## orthorhombic AlGaInP3 (space group Imm2)
PBEsol results
hole effective mass (harmonic mean over directions): 0.232 m0
Hill-averaged shear modulus GH: 41.98 GPa
VRH Young's modulus: 107.0 GPa

## trigonal Ge5Si2C (space group P3m1), under -0.5% of biaxial strain in the (0001) plane (on the ordered crystal's own axes)
LDA results
electronic density of states near the Fermi level (within about 0.4 eV): 0.112 states/eV per atom

## B2 W0.5Mo0.5 (110) surface (space group Pm-3m), 13.3 Å film
PBE results
electronic density of states near the Fermi level (within about 0.2 eV): 0.674 states/eV per atom

## orthorhombic zinc silicon nitride (space group Pna21)
LDA results
theoretical lowest direct band-gap energy E_dir: 3.979 eV